- Ag3GaBi3S8 (space group R-3m): SCAN+rVV10 density of states N(E) averaged over approximately E_F ± 0.4 eV 0.272 states/eV per atom
- Al₂GeSe (space group Pmmm): DFT (r2SCAN) density of states N(E) averaged over approximately E_F ± 0.4 eV 0.234 states/eV per atom